compound & space group & functional & result \\
\hline
In2 O6 Te1 & P321, trigonal & DFT (r2SCAN) & hydrostatic piezoelectric coefficient 0.0 pC/N; largest piezoelectric shear coefficient 2.5 pC/N; largest coupling of a shear thickness vibration 0.4 % \\
MgTe & F-43m & DFT (r2SCAN) & hydrostatic piezoelectric coefficient 0.0 pC/N; largest piezoelectric shear coefficient 6.3 pC/N; largest coupling of a shear thickness vibration 1.2 % \\
ZnMo2O7 & P21 & DFT (r2SCAN) & hydrostatic piezoelectric coefficient 20.8 pC/N; largest piezoelectric shear coefficient 13.5 pC/N; largest coupling of a shear thickness vibration 2.0 % \\
Bi1 La3 Se6 & Cmc2$_{1}$, orthorhombic & DFT (r2SCAN) & hydrostatic piezoelectric coefficient 9.2 pC/N; least principal strain coefficient in a field along the polar axis -2.3 pC/N; largest piezoelectric shear coefficient 13.9 pC/N; largest coupling of a shear thickness vibration 2.0 % \\
Ag1 Cu2 P1 S4 & Pmn2$_{1}$, orthorhombic & DFT (r2SCAN) & hydrostatic piezoelectric coefficient 0.3 pC/N; least principal strain coefficient in a field along the polar axis -2.54 pC/N; largest piezoelectric shear coefficient 5.6 pC/N; largest coupling of a shear thickness vibration 1.3 % \\
Mg1 S2 Zn1 & P$\bar{4}$m2, tetragonal & r2SCAN+rVV10 & hydrostatic piezoelectric coefficient 0.0 pC/N; largest piezoelectric shear coefficient 7.9 pC/N; largest coupling of a shear thickness vibration 3.28 % \\
Li2ZnSiO4 & Pmn21 & r2SCAN+U & hydrostatic piezoelectric coefficient 0.1 pC/N; least principal strain coefficient in a field along the polar axis -4.0 pC/N; largest piezoelectric shear coefficient 9.52 pC/N; largest coupling of a shear thickness vibration 8.3 % \\
orthorhombic GeS$_{2}$ & Fdd2, orthorhombic & r2SCAN+rVV10 & hydrostatic piezoelectric coefficient 2.4 pC/N; least principal strain coefficient in a field along the polar axis -1.05 pC/N; largest piezoelectric shear coefficient 8.7 pC/N; largest coupling of a shear thickness vibration 0.8 % \\
AgMgGaSe3 & Cm & r2SCAN+rVV10 & hydrostatic piezoelectric coefficient 0.5 pC/N; largest piezoelectric shear coefficient 13.4 pC/N; largest coupling of a shear thickness vibration 2.7 %; sensing figure of a clamped film 3.4 GV/m \\
KBaCoF6 & F-43m & r2SCAN+U & hydrostatic piezoelectric coefficient 0.0 pC/N; largest piezoelectric shear coefficient 1.2 pC/N; largest coupling of a shear thickness vibration 0.0 % \\
Bi24 O41 P2 & P222, orthorhombic & DFT (r2SCAN) & hydrostatic piezoelectric coefficient 0.0 pC/N; largest piezoelectric shear coefficient 41.0 pC/N; largest coupling of a shear thickness vibration 2.6 % \\
Cu2ZnSiS4 & Pmn21 & DFT (r2SCAN) & hydrostatic piezoelectric coefficient 0.3 pC/N; least principal strain coefficient in a field along the polar axis -1.24 pC/N; largest piezoelectric shear coefficient 2.7 pC/N; largest coupling of a shear thickness vibration 0.5 % \\
Al5 Sb3 Te3 & Pmm2, orthorhombic & DFT (r2SCAN) & hydrostatic piezoelectric coefficient 1.45 pC/N; least principal strain coefficient in a field along the polar axis 0.1 pC/N; largest piezoelectric shear coefficient 4.2 pC/N; largest coupling of a shear thickness vibration 0.6 % \\
Cu3 Ta1 Te4 & P$\bar{4}$3m, cubic & r2SCAN+rVV10 & hydrostatic piezoelectric coefficient 0.0 pC/N; largest piezoelectric shear coefficient 3.72 pC/N; largest coupling of a shear thickness vibration 0.4 % \\
BeO & F-43m & DFT (r2SCAN) & hydrostatic piezoelectric coefficient 0.0 pC/N; largest piezoelectric shear coefficient 0.2 pC/N; largest coupling of a shear thickness vibration 0.0 %; sensing figure of a clamped film 0.9 GV/m \\
Al1 Ge3 S21 Y9 & R3, rhombohedral & DFT (r2SCAN) & hydrostatic piezoelectric coefficient 13.4 pC/N; least principal strain coefficient in a field along the polar axis -20.9 pC/N; largest piezoelectric shear coefficient 59.5 pC/N; largest coupling of a shear thickness vibration 23.8 % \\
Al3 Ga1 O6 & R3, rhombohedral & r2SCAN+U & hydrostatic piezoelectric coefficient 0.4 pC/N; least principal strain coefficient in a field along the polar axis -0.2 pC/N; largest piezoelectric shear coefficient 1.5 pC/N; largest coupling of a shear thickness vibration 0.2 %; sensing figure of a clamped film 2.6 GV/m \\
Al2 Cu2 S1 Te3 & C2, monoclinic & DFT (r2SCAN) & hydrostatic piezoelectric coefficient 0.9 pC/N; least principal strain coefficient in a field along the polar axis -0.9 pC/N; largest piezoelectric shear coefficient 1.9 pC/N; largest coupling of a shear thickness vibration 0.2 %; sensing figure of a clamped film 0.6 GV/m \\
stannite CuZn2InS4 & I-42m & DFT (r2SCAN) & hydrostatic piezoelectric coefficient 0.0 pC/N; largest piezoelectric shear coefficient 5.3 pC/N; largest coupling of a shear thickness vibration 1.0 % \\
Ga6 La4 O15 & Ima2, orthorhombic & DFT (r2SCAN) & hydrostatic piezoelectric coefficient 1.0 pC/N; least principal strain coefficient in a field along the polar axis -0.5 pC/N; largest piezoelectric shear coefficient 25.8 pC/N; largest coupling of a shear thickness vibration 9.29 % \\
Cd1 Mg3 S4 & P$\bar{4}$3m, cubic & r2SCAN+rVV10 & hydrostatic piezoelectric coefficient 0.0 pC/N; largest piezoelectric shear coefficient 11.1 pC/N; largest coupling of a shear thickness vibration 5.74 % \\
Ge1 O5 Sr3 & I4cm, tetragonal & DFT (r2SCAN) & hydrostatic piezoelectric coefficient 11.9 pC/N; least principal strain coefficient in a field along the polar axis -2.9 pC/N; largest piezoelectric shear coefficient 15.3 pC/N; largest coupling of a shear thickness vibration 4.0 % \\
Cd1 Te1 & - & r2SCAN+rVV10 & hydrostatic piezoelectric coefficient 0.0 pC/N; largest piezoelectric shear coefficient 4.5 pC/N; largest coupling of a shear thickness vibration 0.4 %; sensing figure of a clamped film 1.0 GV/m \\
Er1 Na1 O6 Ti2 & Pmc2$_{1}$, orthorhombic & r2SCAN+rVV10 & hydrostatic piezoelectric coefficient 14.6 pC/N; least principal strain coefficient in a field along the polar axis -2.35 pC/N; largest piezoelectric shear coefficient 43.7 pC/N; largest coupling of a shear thickness vibration 26.1 % \\